r2SCAN gives cubic Sc4Rh7As6 (space group Im-3m, cubic) a phonon-limited resistivity at 300 K along the most conductive direction (r2SCAN, with any spin-orbit correction) of 62.72 μΩ·cm.

r2SCAN predicts that hexagonal TiAs (space group P63/mmc, hexagonal) has a phonon-limited resistivity at 300 K along the most conductive direction (r2SCAN, with any spin-orbit correction) of 33.11 μΩ·cm.

r2SCAN gives orthorhombic ScGe2 (space group Cmcm, orthorhombic) a phonon-limited resistivity at 300 K along the most conductive direction (r2SCAN, with any spin-orbit correction) of 13.58 μΩ·cm.

r2SCAN gives orthorhombic ScC (space group Pnma, orthorhombic) a phonon-limited resistivity at 300 K along the most conductive direction (r2SCAN, with any spin-orbit correction) of 84.10 μΩ·cm.

r2SCAN gives tetragonal La4Co (space group I41/amd, tetragonal) a phonon-limited resistivity at 300 K along the most conductive direction (r2SCAN, with any spin-orbit correction) of 165.99 μΩ·cm.

r2SCAN gives orthorhombic Sc2GeAs (space group Cmcm, orthorhombic) a phonon-limited resistivity at 300 K along the most conductive direction (r2SCAN, with any spin-orbit correction) of 22.24 μΩ·cm.

r2SCAN predicts that orthorhombic Nb3B4 (space group Immm, orthorhombic) has a phonon-limited resistivity at 300 K along the most conductive direction (r2SCAN, with any spin-orbit correction) of 8.02 μΩ·cm.

r2SCAN predicts that orthorhombic NbRu6Al5 (space group Immm, orthorhombic) has a phonon-limited resistivity at 300 K along the most conductive direction (r2SCAN, with any spin-orbit correction) of 16.56 μΩ·cm.

r2SCAN predicts that rock-salt HoSe has a phonon-limited resistivity at 300 K along the most conductive direction (r2SCAN, with any spin-orbit correction) of 36.14 μΩ·cm.

r2SCAN gives rhombohedral MgZr4C3 (space group R-3m, rhombohedral) a phonon-limited resistivity at 300 K along the most conductive direction (r2SCAN, with any spin-orbit correction) of 25.16 μΩ·cm.

r2SCAN predicts that cubic Sc2N (space group Fd-3m, cubic) (spin-orbit: if heavy) has a phonon-limited resistivity at 300 K along the most conductive direction (r2SCAN, with any spin-orbit correction) of 41.59 μΩ·cm, a resistivity anisotropy ρ_max/ρ_min (r2SCAN, with any spin-orbit correction) of 1.00, a phonon-limited resistivity at 77 K from the Ziman formula (r2SCAN, including any spin-orbit correction) of 2.69 μΩ·cm, a phonon-limited TCR at 300 K (r2SCAN, including any SOC correction) of 0.436 % per K, a Drude relaxation time at 300 K (r2SCAN, with any spin-orbit correction) of 12.9 fs and an unscreened plasma frequency (r2SCAN, spin-orbit corrected where applicable) of 3.02 eV.

r2SCAN gives CsCl-type ZrZn a phonon-limited resistivity at 300 K along the most conductive direction (r2SCAN, with any spin-orbit correction) of 28.21 μΩ·cm.

r2SCAN gives hexagonal Zr2GaN (space group P63/mmc, hexagonal) a phonon-limited resistivity at 300 K along the most conductive direction (r2SCAN, with any spin-orbit correction) of 27.92 μΩ·cm.

r2SCAN gives rhombohedral Sc4AsSe3 (space group R-3m, rhombohedral) (spin-orbit: if heavy) a phonon-limited resistivity at 300 K along the most conductive direction (r2SCAN, with any spin-orbit correction) of 38.37 μΩ·cm, a resistivity anisotropy ρ_max/ρ_min (r2SCAN, with any spin-orbit correction) of 1.36, a phonon-limited resistivity at 77 K from the Ziman formula (r2SCAN, including any spin-orbit correction) of 7.33 μΩ·cm, a phonon-limited TCR at 300 K (r2SCAN, including any SOC correction) of 0.355 % per K, a Drude relaxation time at 300 K (r2SCAN, with any spin-orbit correction) of 5.9 fs and an unscreened plasma frequency (r2SCAN, spin-orbit corrected where applicable) of 4.43 eV.

r2SCAN gives Zr2Nb2C3 (space group C2/m) a phonon-limited resistivity at 300 K along the most conductive direction (r2SCAN, with any spin-orbit correction) of 13.61 μΩ·cm.

r2SCAN gives Li3Sc5S8 (space group R-3m) a phonon-limited resistivity at 300 K along the most conductive direction (r2SCAN, with any spin-orbit correction) of 28.14 μΩ·cm.

r2SCAN gives hexagonal Sc5Ge3 (space group P63/mcm, hexagonal) a phonon-limited resistivity at 300 K along the most conductive direction (r2SCAN, with any spin-orbit correction) of 85.27 μΩ·cm.

r2SCAN predicts that monoclinic YMg3Rh (space group P21/m, monoclinic) has a phonon-limited resistivity at 300 K along the most conductive direction (r2SCAN, with any spin-orbit correction) of 17.10 μΩ·cm.

r2SCAN gives trigonal Sc2TiN3 (space group P-3m1, trigonal) (spin-orbit: if heavy) a phonon-limited resistivity at 300 K along the most conductive direction (r2SCAN, with any spin-orbit correction) of 18.54 μΩ·cm, a resistivity anisotropy ρ_max/ρ_min (r2SCAN, with any spin-orbit correction) of 2.15, an electron-phonon resistivity at 77 K in the Ziman approximation of 1.25 μΩ·cm, a phonon-limited TCR at 300 K (r2SCAN, including any SOC correction) of 0.478 % per K, a Drude relaxation time at 300 K (r2SCAN, with any spin-orbit correction) of 11.2 fs and an unscreened plasma frequency (r2SCAN, spin-orbit corrected where applicable) of 4.39 eV.

r2SCAN predicts that orthorhombic Nb3C (space group Pmmn, orthorhombic) has a phonon-limited resistivity at 300 K along the most conductive direction (r2SCAN, with any spin-orbit correction) of 22.78 μΩ·cm.

r2SCAN predicts that rhombohedral V5Ga2C3 (space group R-3m, rhombohedral) has a phonon-limited resistivity at 300 K along the most conductive direction (r2SCAN, with any spin-orbit correction) of 16.41 μΩ·cm.

r2SCAN gives antiperovskite La3InN (space group Pm-3m, cubic) a phonon-limited resistivity at 300 K along the most conductive direction (r2SCAN, with any spin-orbit correction) of 39.66 μΩ·cm.

r2SCAN gives Sc3GeS2 (space group P-3m1) (spin-orbit: if heavy) a phonon-limited resistivity at 300 K along the most conductive direction (r2SCAN, with any spin-orbit correction) of 34.25 μΩ·cm, a resistivity anisotropy ρ_max/ρ_min (r2SCAN, with any spin-orbit correction) of 1.17, a phonon-limited resistivity at 77 K from the Ziman formula (r2SCAN, including any spin-orbit correction) of 4.10 μΩ·cm, a phonon-limited TCR at 300 K (r2SCAN, including any SOC correction) of 0.382 % per K, a Drude relaxation time at 300 K (r2SCAN, with any spin-orbit correction) of 10.2 fs and an unscreened plasma frequency (r2SCAN, spin-orbit corrected where applicable) of 3.66 eV.

r2SCAN gives Sr2PdGa3 (space group P-6m2) a phonon-limited resistivity at 300 K along the most conductive direction (r2SCAN, with any spin-orbit correction) of 23.58 μΩ·cm.

r2SCAN predicts that rhombohedral ScNbC2 (space group R-3m, rhombohedral) has a phonon-limited resistivity at 300 K along the most conductive direction (r2SCAN, with any spin-orbit correction) of 25.26 μΩ·cm.

r2SCAN gives tetragonal LaZnGa3 (space group I4mm, tetragonal) (spin-orbit: if heavy) a phonon-limited resistivity at 300 K along the most conductive direction (r2SCAN, with any spin-orbit correction) of 18.46 μΩ·cm, a resistivity anisotropy ρ_max/ρ_min (r2SCAN, with any spin-orbit correction) of 2.78, an electron-phonon resistivity at 77 K in the Ziman approximation of 4.58 μΩ·cm, a phonon-limited TCR at 300 K (r2SCAN, including any SOC correction) of 0.349 % per K, a Drude relaxation time at 300 K (r2SCAN, with any spin-orbit correction) of 12.0 fs and an unscreened plasma frequency (r2SCAN, spin-orbit corrected where applicable) of 4.16 eV.

r2SCAN gives tetragonal Nb2B (space group I4/m, tetragonal) a phonon-limited resistivity at 300 K along the most conductive direction (r2SCAN, with any spin-orbit correction) of 23.59 μΩ·cm.

r2SCAN gives Ba2RhCu (space group P63/mmc) a phonon-limited resistivity at 300 K along the most conductive direction (r2SCAN, with any spin-orbit correction) of 17.58 μΩ·cm.

r2SCAN gives orthorhombic Zr3ZnO (space group Cmcm, orthorhombic) a phonon-limited resistivity at 300 K along the most conductive direction (r2SCAN, with any spin-orbit correction) of 28.10 μΩ·cm.

r2SCAN predicts that BaCu (space group P63/mmc) has a phonon-limited resistivity at 300 K along the most conductive direction (r2SCAN, with any spin-orbit correction) of 31.48 μΩ·cm.

r2SCAN predicts that B20 TcSi has a phonon-limited resistivity at 300 K along the most conductive direction (r2SCAN, with any spin-orbit correction) of 67.33 μΩ·cm.

r2SCAN predicts that tetragonal Sc4GeS2 (space group I4/mmm, tetragonal) (spin-orbit: if heavy) has a phonon-limited resistivity at 300 K along the most conductive direction (r2SCAN, with any spin-orbit correction) of 38.99 μΩ·cm, a resistivity anisotropy ρ_max/ρ_min (r2SCAN, with any spin-orbit correction) of 1.06, a phonon-limited resistivity at 77 K from the Ziman formula (r2SCAN, including any spin-orbit correction) of 5.24 μΩ·cm, a phonon-limited TCR at 300 K (r2SCAN, including any SOC correction) of 0.377 % per K, a Drude relaxation time at 300 K (r2SCAN, with any spin-orbit correction) of 11.6 fs and an unscreened plasma frequency (r2SCAN, spin-orbit corrected where applicable) of 3.23 eV.